According to HISS, interstitial H near the interface of h-BN on monolayer MoS2 (0.5 Å into the h-BN from interface 1, bonded to 1 N at charge +1, bonded to 1 S at charge -1, Fermi level at the VBM of monolayer MoS2, against H2 molecules) (remark: one site in one model; not converged with the cell's size; not checked against measurements) has a formation energy of the +1 charge state of -0.82 eV and a formation energy of the -1 charge state of 3.53 eV.
At the r2SCAN-D4/SMD//B3LYP-D4 level, the aqueous cleavage of the Zn-O bond of Zn(OH)(H2O)2-OZn(OH)(H2O)2 (a cluster model of an oxide of In, Ga, Zn or Sn, such as IGZO or ITO) by water (pure-water hydrolysis, 3 explicit water molecules added) (remark: this method missed its lab check; includes the metal's uptake of water; the metal may hold too few waters; forms with a further bridge, which can be much lower, were left out) shows a G(reactant complex) − G(separated reactants) at 25 °C of -20.5 kJ mol⁻¹, a free energy barrier to Zn–O bond breaking measured from the isolated reactants at 25 °C of 15.4 kJ mol⁻¹ and a relative free energy of the product complex (PC) at 25 °C, with the sum of the isolated reactants set to zero of -8.9 kJ mol⁻¹.
According to PBE0-D3(BJ)/SMD//B3LYP-D4 with no outer waters, the aqueous speciation reaction [Ge(OH)4] + C3H6O3 = [Ge(C3H4O3)(OH)2(H2O)] + H2O (ligand, in any protonation state: L-lactate) (remark: not checked against measurements, and ωB97M-V/SMD's mean absolute error on binding constants is 8.1 log units) has a decimal logarithm of the equilibrium constant K at 25 °C of -1.1.
According to harmonic transition-state theory on optB88-vdW//rev-vdW-DF2, the reaction Al(CH3)3* + RhCl(PF3)2* → Al(CH3)3Cl* + Rh(PF3)2* on Al/Rh-terminated RhAl(110) (remark: the same calculation in rev-vdW-DF2 missed its lab check on barriers; a pose with a barely broken bond is lower; only an estimate, as no saddle converged) has a log10(k_rev/s⁻¹) at 300 °C, per site at unit coverages of 6.8.
At the HSE06 on r2SCAN geometries level, an O atom (bonded to 2 In and 2 Ga; 3.08 Å from the defect) at interstitial H (charge +1; as a hydroxyl; nearest metals Zn at 2.2 Å, In at 2.6 Å, Ga at 2.7 Å, In at 2.8 Å and Ga at 2.9 Å) in amorphous InGaZnO4 (a-InGaZnO4) (remark: such values missed their lab check; a learned potential made the glass) shows a C_Q(¹⁷O) of -2.73 MHz.
At the DLPNO-CCSD(T)/CBS//B3LYP-D4 plus ωB97M-V/SMD solvation with no outer waters level, the aqueous equilibrium [Si(OH)4] + C6H6O2 ⇌ [Si(C6H5O2)(OH)3] + H2O (ligand, in any protonation state: catecholate) (remark: not checked against measurements, and ωB97M-V/SMD's mean absolute error on binding constants is 8.1 log units) shows a decimal logarithm of the equilibrium constant K at 25 °C of -3.0.
According to r2SCAN+rVV10//rev-vdW-DF2, the ALD surface step Hf(N(CH3)2)(NH)* → Hf(NH)* + N(CH3)2* on the Hf/N-terminated HfN(100) slab (remark: the same calculation in rev-vdW-DF2 missed its lab check; the program warned about an electronic state) has an E_TS − E_IS, with the adsorbed reactant as initial state of 1.39 eV.
According to LC-ωPBE-D3(BJ)/SMD//B3LYP-D4, the aqueous cleavage of the Zn-O bond of Zn(OH)(H2O)2-OSn(OH)3 (a cluster model of an oxide of In, Ga, Zn or Sn, such as IGZO or ITO) by HCl (3 further explicit waters, etchant at 1 mol/L, its parts already together, a path on which the metal first binds the new group) (remark: this method missed its lab check; the change with temperature is unreliable; the metal has fewer neighbors than in many solids, so may react far more easily than its film; the metal may hold too few waters; ωB97M-V's barriers on metals are below measured ones; forms with a further bridge, which can be much lower, were left out) has a log10(k_Eyring/s⁻¹) per bond at 80 °C with 1 mol/L pre-associated etchant of 9.1.
At the transition-state theory on HSE06-D3(BJ)//r2SCAN+rVV10 with a CCSD(T) cluster correction level, the etch step (*O)2Si(OH)2 + HCOOH(g) → (*O)Si(OCHO)(OH)2 + *OH (HCOOH breaking the Si-O back bond; once the site has reacted with 1 H2O) on low-cristobalite SiO2(101) carrying 4.9 single silanol (≡Si–OH) sites per nm² (cell area 1.63 nm²) (remark: r2SCAN+rVV10 missed its lab check on barriers) shows a log10 of the reaction rate per free site in s⁻¹ from the gas phase at 1 Torr and 250 °C of -6.9, a log10 of the reaction rate per free site in s⁻¹ from the gas phase at 1 Torr and 600 °C of -3.9, a common logarithm of the rate coefficient in s⁻¹ for crossing the barrier from the adsorbed state at 25 °C of -13.0, a common logarithm of the rate coefficient in s⁻¹ for crossing the barrier from the adsorbed state at 250 °C of -2.2 and a common logarithm of the rate coefficient in s⁻¹ for crossing the barrier from the adsorbed state at 600 °C of 3.5.
According to LAK on r2SCAN geometries, an O atom (bonded to 1 Ga and 2 Zn; 3.70 Å from the defect) at an O vacancy (charge 0; the missing O was bonded to 1 In, 1 Ga and 2 Zn; nearest metals In at 1.5 Å, Zn at 2.2 Å, Zn at 2.3 Å, Ga at 2.7 Å and Zn at 3.5 Å) in amorphous In-Ga-Zn oxide (In:Ga:Zn = 1:1:2) (remark: such values missed their lab check; a learned potential made the glass) has a C_Q(¹⁷O) of 4.05 MHz.
According to PBEsol ΔSCF on r2SCAN+rVV10 geometries, a surface Ru atom (bonded to 12 Ru; 3.0 Å below the surface's top heavy atom; one of 8 alike) of bare Ru(10-10) has a Ru 3d5/2 binding energy (referenced to the Fermi level, calibrated to one measured line) of 280.07 eV and a Ru 3d5/2 relative binding energy (substrate line set to zero) of 0.08 eV.
According to RPBE//rev-vdW-DF2, the decomposition of surface-bound CCHCHCHC to surface-bound CCHCCHC and hydrogen adatom on Ni(111) (remark: not checked against measurements) has a reaction energy for separately adsorbed reactants and products of 1.11 eV.
At the scalar-relativistic r2SCAN level, a neutral S atom interacting with a neutral Cl atom in vacuum (lowest electronic state located, positive if the negative end points away from Cl) shows a net electric dipole at a pair distance of 0.15 Å of -0.57 D, a net electric dipole at a pair distance of 0.2 Å of -0.62 D, a net electric dipole at a pair distance of 0.25 Å of -0.82 D, a net electric dipole at a pair distance of 0.3 Å of -1.01 D, a net electric dipole at a pair distance of 0.35 Å of -0.42 D and a net electric dipole at a pair distance of 0.4 Å of 0.24 D.
According to ωB97M-V/SMD//B3LYP-D4 with 12 explicit outer waters, the aqueous-phase conversion of [SeO3(OH)]⁻ to [SeO4]²⁻ with release of H⁺ (remark: this method missed its lab check; the method's mean absolute error on like measurements is 1.6 log units) has a pKa value at 25 °C of 2.4 and a standard Gibbs free energy of reaction at 25 °C of 13.9 kJ mol⁻¹.
According to rev-vdW-DF2, breakdown of SiBr2CH3 already adsorbed on molybdenum (110) into CH3* and SiBr2* (remark: this method missed its lab check; the path may rise further; only an estimate, as no saddle converged; further bonds break past the saddle) has an E_TS − E_IS, with the adsorbed reactant as initial state of 0.14 eV.
At the DFT-PBEsol level, rutile iridium oxide (relaxed using the r2SCAN functional) shows a specific Sharvin conductance, (001) plane of 0.529 ×10¹⁵ S/m², a specific Sharvin conductance, (100) plane of 0.686 ×10¹⁵ S/m², a specific Sharvin conductance, (110) plane of 0.649 ×10¹⁵ S/m², a specific Sharvin conductance, (101) plane of 0.583 ×10¹⁵ S/m² and a specific Sharvin conductance, (111) plane of 0.611 ×10¹⁵ S/m².
According to B2GP-PLYP-D3(BJ)//ωB97X-D3(BJ), the gas-phase dissociative electron attachment e⁻ + n-C3F7OCH3 → CH3OCFCF2CF3⁻ + F (parent molecule: heptafluoropropyl methyl ether) (remark: not checked against measurements) has a thermochemical threshold E_th(0 K) of 3.53 eV.
At the B3LYP-D4/C-PCM level, the first transition state in the aqueous cleavage of the Si-Si bond of SiH2(OH)-Si(OH)3 (a cluster model of silicon) by OH⁻ (3 further explicit waters, etchant at 1 mol/L, associative path; at this point: Si-O forms and 2 H transfers) shows a length of the Si–Si bond to the leaving group of 2.358 Å, an imaginary frequency magnitude of 844 1/cm, a silicon–oxygen separation along the forming bond of 2.819 Å and an angle of the bond being formed to the leaving-group bond of 77 deg.
At the RPBE//r2SCAN+rVV10 level, the etch step (*Ge)SiCl3 → *GeCl + SiCl2(g) (SiCl2 leaving; once the site has reacted with 2 HCl) on Si0.5Ge0.5(100)-(2×1):Cl (one Cl per dimer atom) (Si–Cl = 2.03/2.03/2.04 Å and Si–Ge = 2.43 Å at the reacting Si before scission of its 2.03 and 2.43 Å bonds, 1.22 nm² supercell) (remark: r2SCAN+rVV10 missed its lab check on barriers; includes the strain of a crowded layer; may include the relief of strain in an etched pit; one random arrangement of the alloy) shows a backward barrier from the surface-bound products of 0.71 eV.
According to DFT (r2SCAN), interstitially incorporated Ir in amorphous Ta75Si25 (geometry-optimized from the largest cavities, site average) (remark: not checked against measurements; a learned potential made the glass) has a dissolution energy relative to bulk Ir of -0.20 eV.
According to DFT (r2SCAN), an O atom (neighbours Ga at 1.91 Å (which has 5 O), Zn at 1.92 Å (4 O), In at 2.06 Å (5 O); 2.33 Å from the defect) at interstitial H (charge 0; as H on metal; nearest metals Zn at 1.7 Å, Zn at 1.8 Å, In at 2.9 Å, In at 3.3 Å and In at 3.5 Å) in non-crystalline In–Ga–Zn oxide with [In]:[Ga]:[Zn] = 2:1:2 (remark: a learned potential made the glass; the structure isn't a minimum in HSE06; this form is never the stable one in HSE06) has a l = 0 component of the spin population in the atom's PAW augmentation sphere of 0.006 electrons and a p-electron spin moment of the atom within its PAW sphere of 0.112 electrons.
At the transition-state theory on r2SCAN+rVV10 level, bis(cyclopentadienyl)ruthenium adsorbed on a full inhibitor layer of acetylacetone (enol) (bound by Hacac → C5H7O2* + ½ H2; 3.4 per nm²), less one molecule per cell, on bare TiN(100) (1.78 nm² cell) (remark: not checked against measurements; with estimated vibrations) shows an E_a(molecular desorption, 250 °C) in the Arrhenius rate law of 0.45 eV, a log10(ν_des / s⁻¹) for desorption of the intact molecule at 250 °C of 16.3, a decadic logarithm of the molecular desorption rate constant in s⁻¹ at 150 °C of 10.9, a decadic logarithm of the molecular desorption rate constant in s⁻¹ at 250 °C of 12.0 and a decadic logarithm of the molecular desorption rate constant in s⁻¹ at 350 °C of 12.7.
At the r2SCAN-D4//ωB97X-D3(BJ) level, e + Ir(CO)(PF3) → CO + Ir(PF3)+ + 2e (dissociative ionization, gas phase) (remark: not checked against measurements) shows a thermochemical threshold E_th(0 K) of 10.56 eV.
At the r2SCAN + transition-state theory with r2SCAN vibrations level, Y–vacancy pair on the Si sublattice in yttrium monosilicide (Cmcm, #63) (remark: this method missed its lab check on diffusion in compounds; uses lower magnetic states in which it wasn't relaxed) shows a lg D of the migrating defect in the [100] direction (a axis), D in cm² s⁻¹, 300 °C of -30.6.